formula  symmetry  system  functional  remark  only stable charge state [e]
macedonite (TiPbO3)  -  barium on the lead site  HSE06  -  0.00
ordered Mg0.75Cd0.25Te  P-43m  argon interstitial, chemically ordered alloy  DD-RSH-CAM  a lower state may be missing; this method missed its lab check  0.00
ordered Ga0.75Al0.25P  P-43m  cerium on the gallium site, chemically ordered alloy  DD-RSH-CAM  not checked against measurements  0.00